First-principles data

* Nb3Rh (space group P4/mmm), neutral Nb-on-Rh antisite, 32-atom cell: HSEsol density of states within about 0.4 eV of the Fermi energy 0.631 states/eV per atom
* Sc₅PSe₄ (space group No. 87), Br_Se center, 1 in 12: HISS density of states within about 0.4 eV of the Fermi energy 0.309 states/eV per atom
* Co₃Si (space group No. 194), Ag_Si center, 1 in 6: HISS (remark: doubtful: the cells may be in different spin or electronic states, so their differences needn't come from the stated change) density of states within about 0.4 eV of the Fermi energy 0.201 states/eV per atom
* MnPd₁₄Ga (space group No. 123), Mn_Pd× center (site 3 of 5), 32-atom cell: r2SCAN density of states within about 0.4 eV of the Fermi energy 0.992 states/eV per atom, spin polarisation in the vicinity of the Fermi level -7.31 %, net spin magnetic moment per cell 17.17 μ_B, max. atomic spin moment ms 4.298 μ_B
* MoIr₂Al (space group No. 123), Ru_Ir center, 1 in 16: r2SCAN+SOC density of states within about 0.4 eV of the Fermi energy 0.322 states/eV per atom
* Hf₃Zr₃Ti₂N₈ (space group No. 8): r2SCAN density of states within about 0.4 eV of the Fermi energy 0.359 states/eV per atom
* CaLa₂Si₂ (space group No. 127): PBEsol density of states within about 0.4 eV of the Fermi energy 0.615 states/eV per atom
* Mo (space group No. 229), Rh_Mo center, 1 in 32: HSE06 density of states within about 0.4 eV of the Fermi energy 0.539 states/eV per atom
* 6R-TaSe2 (space group R3m), Ru substituting for Ta (site 1 of 2), 1 in 8: LDA (remark: doubtful: the cells may differ in a second way, such as a distortion that only some of them made, so their differences needn't come from the stated change) density of states within about 0.4 eV of the Fermi energy 0.440 states/eV per atom
* full-Heusler Co₂FeAl, Zn_Co center, 1 in 16: PBEsol density of states within about 0.4 eV of the Fermi energy 0.502 states/eV per atom, spin polarisation in the vicinity of the Fermi level -16.56 %, max. atomic spin moment ms 2.741 μ_B
* La₂PtPdP₂ (space group No. 187), Arᵢ× center, 24-atom cell: PBEsol density of states within about 0.4 eV of the Fermi energy 0.346 states/eV per atom
* MnFe₃Ni₄ (space group No. 10), Mn_Ni× center (next to 8 Fe and 4 Ni), 32-atom cell: r2SCAN density of states within about 0.4 eV of the Fermi energy 0.622 states/eV per atom, spin polarisation in the vicinity of the Fermi level -53.69 %, net spin magnetic moment per cell 63.62 μ_B, max. atomic spin moment ms 3.636 μ_B
* Cu₂AlTeSe₂ (space group No. 36): mBEEF density of states within about 0.4 eV of the Fermi energy 0.556 states/eV per atom
* Zr₂Ti₄NbN₇ (space group No. 71): vdW-DF-C09 density of states within about 0.4 eV of the Fermi energy 0.415 states/eV per atom
* SrAg₂Al₃ (space group No. 191), Au_Ag center, 1 in 12: PBEsol density of states within about 0.4 eV of the Fermi energy 0.283 states/eV per atom
* TiAg₂F₈ (space group No. 164): r2SCAN+SOC density of states within about 0.4 eV of the Fermi energy 0.149 states/eV per atom
* VNbCSn (space group No. 187), Vac_Nb× center, 32-atom cell: rev-vdW-DF2 density of states within about 0.4 eV of the Fermi energy 0.688 states/eV per atom
* ScHf5Si4 (space group P4/m): PBEsol density of states within about 0.4 eV of the Fermi energy 0.712 states/eV per atom
* YV₆Sn₆ (space group No. 191), In_Sn center (6-fold site), 5.56% In: r2SCAN density of states within about 0.4 eV of the Fermi energy 0.584 states/eV per atom
* MoPd₆Zn (space group No. 123), Zn_Mo× center, 32-atom cell: r2SCAN+SOC density of states within about 0.4 eV of the Fermi energy 0.639 states/eV per atom
* B2 NiMn, W_Mn center, 12.5% W: HSE06 density of states within about 0.4 eV of the Fermi energy 0.166 states/eV per atom, spin polarisation in the vicinity of the Fermi level 95.70 %, net spin magnetic moment per cell 39 μ_B, max. atomic spin moment ms 4.161 μ_B
* ZrNi₅Zn₇ (space group No. 5): r2SCAN density of states within about 0.4 eV of the Fermi energy 0.540 states/eV per atom
* Hf₄AlP (space group No. 124), Ti_Hf center, 1 in 16: r2SCAN+rVV10 density of states within about 0.4 eV of the Fermi energy 0.565 states/eV per atom
* SnSi₆C₂Ge₅ (space group No. 160), Pb_Si center (site 5 of 6), 1 in 18: r2SCAN density of states within about 0.4 eV of the Fermi energy 0.060 states/eV per atom
* La₂SbTe₃ (space group No. 129): HISS (remark: doubtful) density of states within about 0.4 eV of the Fermi energy 0.156 states/eV per atom
* ZrFe₄Au (space group No. 216), Mn_Fe center, 1 in 16: HSE06 density of states within about 0.4 eV of the Fermi energy 0.486 states/eV per atom, spin polarisation in the vicinity of the Fermi level -21.66 %, net spin magnetic moment per cell 43.27 μ_B, max. atomic spin moment ms 3.932 μ_B
* NbRuCu (space group No. 107), Hf_Nb center, 1 in 9: r2SCAN density of states within about 0.4 eV of the Fermi energy 0.468 states/eV per atom
* Zr2MnIr2CuAl2 (space group P-4m2), Ag substituting for Ir (site 1 of 2), 1 in 8: SG4 density of states within about 0.4 eV of the Fermi energy 0.555 states/eV per atom
* CaLaPt₄Sn₂ (space group No. 187), Caᵢ× center, 32-atom cell: HSE06 density of states within about 0.4 eV of the Fermi energy 0.348 states/eV per atom
* TiNb₃C₂N₂ (space group No. 139), V_Nb× center (next to 4 C and 2 N), 32-atom cell: OFR2 density of states within about 0.4 eV of the Fermi energy 0.344 states/eV per atom
* Y₅GaGe₃ (space group No. 8): r2SCAN density of states within about 0.4 eV of the Fermi energy 0.637 states/eV per atom, formation energy referenced to the C2/m phases of Y₅Ga₄ and Y₅Ge₄ -19.69 meV/atom
* In₄Au₃SnBi (space group No. 156), Pb_In center (site 2 of 4), 1 in 16: PBEsol density of states within about 0.4 eV of the Fermi energy 0.365 states/eV per atom